1. gaseous MoCl3(PMe3)⁻, quintet, anion of: trichloro(trimethylphosphine)molybdenum: ωB97X-D3(BJ) largest ∠Cl–Mo–P 177 °